Simulation summary

crystal  case  method  remark  result
an antiparallel bilayer of GaSe-type AlSe in AbbA CbbC stacking  sites lettered from the bottom, anions in capitals  r²SCAN+rVV10  -  interlayer spacing between the facing atomic planes 3.375 Å; interlayer shear mode of rigid layers 13.9 cm-1; interlayer breathing mode of rigid layers 27.5 cm-1
planar-constrained hexagonal h-GaN with 16.7% of the cations replaced by Zn and 16.7% by Zr  Ga32Zn8Zr8N48 SQS supercell, one configuration, coherent with wurtzite (0001) at 0% biaxial strain  r²SCAN+rVV10  -  effective coordination number of Ga 3.1; mean bond length of Ga 1.869 Å; effective coordination number of Zn 3.1; mean bond length of Zn 1.925 Å; effective coordination number of Zr 4.0; mean bond length of Zr 2.050 Å
sphalerite-type ZnS(110), clean surface  etch step CH3F(g) → CH3 (on 1 S) + F (on 1 Zn) (CH3F breaking its C-F bond), 1.22 nm² supercell  transition-state theory on RPBE//r²SCAN+rVV10  not checked against measurements  log10 of the rate of crossing the barrier in s⁻¹ (from the gas at 1 Torr, per free site, 25 °C) -21.4; log10 of the rate of crossing the barrier in s⁻¹ (from the gas at 1 Torr, per free site, 250 °C) -11.4; log10 of the rate of crossing the barrier in s⁻¹ (from the gas at 1 Torr, per free site, 600 °C) -5.9
Si3H8* → SiH3SiH2SiH2* + H* on Si-terminated C54-TiSi2(111) with 8.8 Br/nm² preadsorbed  supercell area of 1.36 nm²  RPBE//rev-vdW-DF2  the layer has a lower arrangement that the search missed; the surface itself rearranges; counts from the reactant's rearranged layer; the top may be too high, as its layer is in a higher form than the reactant's; the search may have missed a lower arrangement of the layer; may include a further rebuilding of the surface; the layer is metastable; it binds differently on the clean surface  energy of the transition state less that on the clean surface, both relative to the gas 2.84 eV
MgAl2O4 in non-crystalline form  one N2 molecule  transition-state theory on PBE0-D3(BJ) on r²SCAN+rVV10 geometries  not checked against measurements; a learned potential made the glass; uncertain by an order of magnitude or more; a real film may be far more permeable; in some cells a lower path may be missing, or what the saddle joins is unconfirmed, or the top is approximate, as no saddle converged, or the gas is partly an ion, which semilocal DFT favours  log10 of the permeability in mol/(m s Pa) (dilute gas, 25 °C, median over 5 cells) -82.6; log10 of the permeability in mol/(m s Pa) (dilute gas, 200 °C, median over 5 cells) -57.8; log10 of the permeability in mol/(m s Pa) (dilute gas, 400 °C, median over 5 cells) -45.2
α-cristobalite SiO2(101) with 4.9 single silanols per nm²  surface O atom (bonded to H and Si, and to La of the adsorbate; 0.2 Å below the adsorbate-free surface's top heavy atom) beside the adsorbed product of the step O-La(C5H5)2* + O3 → O-La(C5H5)(C5H5O3)* (earlier: LaCp3 binds at O-H and loses Cp as CpH), coverage 0.61 per nm²  r²SCAN+rVV10  the product may have lower forms  bond length O-H 1.02 Å; bond length O-Si 1.64 Å; bond length O-La (to the adsorbate) 2.64 Å
SiH3N(CH3)2 adsorbed on Si-terminated tetragonal MoSi2(112) precovered with 3.6 (Cp) per nm²  supercell area of 1.65 nm²  rev-vdW-DF2  the search may have missed a lower arrangement of the layer  C-N bond length within the adsorbate 1.45 Å; N-Si bond length within the adsorbate 1.73 Å; longest Si-H bond length within the adsorbate 1.50 Å
thermal ALD of CuAl2 on Al-terminated θ-CuAl2(001) from Cu(dmap)2, then Al(CH3)3, then H2  doses: 10 Pa for 2 s then 100 Pa for 10 s then 100 Pa for 10 s, with 5 s purges, dmap: 1-dimethylamino-2-propoxide  a mean-field microkinetic model on rev-vdW-DF2 (worse than guessing on published processes)  this model missed its lab check; the precursor already loosens a ligand as it lands; the model has no sink for the precursor's carbon, so any that stays limits growth; saturation is unsure, as dense layers rebuild the surface; self-limited growth, off the film's composition, with solid Al2O3 favoured; the amount may depend on the film's assumed reach  net Al growth per cycle (300 °C) 0.46 atoms/nm²; net Cu growth per cycle (300 °C) 1.1 atoms/nm²